{"formula": "Y3Sn2Si2", "sg": "C2/m, No. 12", "xc": "DFT (r2SCAN)", "real part of the dielectric function at 633 nm": 3.2, "imaginary part of the dielectric function at 633 nm": 17}
{"formula": "Y6PTe3S2", "sg": "C2/m, No. 12", "xc": "r²SCAN+rVV10", "real part of the dielectric function at 633 nm": 4.3, "imaginary part of the dielectric function at 633 nm": 13}
{"formula": "Ir2Te2BrCl", "sg": "Pmm2, No. 25", "xc": "r²SCAN+rVV10", "real part of the dielectric function at 633 nm": 5.1, "imaginary part of the dielectric function at 633 nm": 3.6}
{"formula": "Ba4Pt3Cu", "sg": "Pmm2, No. 25", "xc": "DFT (r2SCAN)", "real part of the dielectric function at 633 nm": 4.4, "imaginary part of the dielectric function at 633 nm": 11}
{"formula": "La2Mg16Al", "sg": "R3m", "xc": "DFT (r2SCAN)", "real part of the dielectric function at 633 nm": -21, "imaginary part of the dielectric function at 633 nm": 21}
{"formula": "TaNb2", "sg": "I4/mmm, No. 139", "xc": "DFT (r2SCAN)", "real part of the dielectric function at 633 nm": -2.2, "imaginary part of the dielectric function at 633 nm": 13}
{"formula": "Mo2N", "sg": "P6_3/mmc, No. 194", "xc": "DFT (r2SCAN)", "real part of the dielectric function at 633 nm": 8.8, "imaginary part of the dielectric function at 633 nm": 21}
{"formula": "EuRuB", "sg": "P4/nmm", "xc": "r²SCAN+rVV10", "real part of the dielectric function at 633 nm": 4.0, "imaginary part of the dielectric function at 633 nm": 6.6}
{"formula": "Y2Zn2Al", "sg": "Immm, No. 71", "xc": "DFT (r2SCAN)", "real part of the dielectric function at 633 nm": -7.9, "imaginary part of the dielectric function at 633 nm": 15}
{"formula": "Sc2PtIn", "sg": "P4/mmm, No. 123", "xc": "DFT (r2SCAN)", "real part of the dielectric function at 633 nm": -1.3, "imaginary part of the dielectric function at 633 nm": 14}
{"formula": "TiTa3C4", "sg": "Pm-3m, No. 221", "xc": "DFT (r2SCAN)", "real part of the dielectric function at 633 nm": -3.5, "imaginary part of the dielectric function at 633 nm": 8.4}
{"formula": "CaCuAuSi2", "sg": "I-4m2, No. 119", "xc": "DFT (r2SCAN)", "real part of the dielectric function at 633 nm": 1.2, "imaginary part of the dielectric function at 633 nm": 7.6}
{"formula": "Ca2Rh3PtSb4", "sg": "P-4m2", "xc": "DFT (r2SCAN)", "real part of the dielectric function at 633 nm": -3.7, "imaginary part of the dielectric function at 633 nm": 8.7}
{"formula": "Nb2Ru5Ge", "sg": "Pbam, No. 55", "xc": "DFT (r2SCAN)", "real part of the dielectric function at 633 nm": 18, "imaginary part of the dielectric function at 633 nm": 30}
{"formula": "BaNiS2", "sg": "P4/nmm", "xc": "DFT (r2SCAN)", "real part of the dielectric function at 633 nm": 3.0, "imaginary part of the dielectric function at 633 nm": 3.3}
{"formula": "WMo5Rh6", "sg": "Cmmm, No. 65", "xc": "DFT (r2SCAN)", "real part of the dielectric function at 633 nm": -4.1, "imaginary part of the dielectric function at 633 nm": 42}
{"formula": "Mg7PtGe2", "sg": "P3m1, No. 156", "xc": "DFT (r2SCAN)", "real part of the dielectric function at 633 nm": 13, "imaginary part of the dielectric function at 633 nm": 13}
{"formula": "Mg2RhIr", "sg": "Cm, No. 8", "xc": "DFT (r2SCAN)", "real part of the dielectric function at 633 nm": 4.6, "imaginary part of the dielectric function at 633 nm": 27}
{"formula": "MgTiCuIn", "sg": "P4mm, No. 99", "xc": "DFT (r2SCAN)", "real part of the dielectric function at 633 nm": 5.3, "imaginary part of the dielectric function at 633 nm": 27}
{"formula": "Ti2Mn2Sn", "sg": "Cmmm", "xc": "DFT (r2SCAN)", "real part of the dielectric function at 633 nm": 2.6, "imaginary part of the dielectric function at 633 nm": 17}
{"formula": "LaPdCd", "sg": "P-62m", "xc": "DFT (r2SCAN)", "real part of the dielectric function at 633 nm": -7.7, "imaginary part of the dielectric function at 633 nm": 15}
{"formula": "ScNiC2", "sg": "P4/nmm, No. 129", "xc": "DFT (r2SCAN)", "real part of the dielectric function at 633 nm": -0.96, "imaginary part of the dielectric function at 633 nm": 20}
{"formula": "In3Se4", "sg": "C2/m, No. 12", "xc": "r²SCAN+rVV10", "real part of the dielectric function at 633 nm": 10, "imaginary part of the dielectric function at 633 nm": 4.7}
{"formula": "La3Rh2Cu2Ge4", "sg": "Immm, No. 71", "xc": "DFT (r2SCAN)", "real part of the dielectric function at 633 nm": 2.7, "imaginary part of the dielectric function at 633 nm": 15}